We ran HSEsol+SOC on In3AlP2As2 (space group C2) and found that its calculated smallest direct gap is 1.456 eV.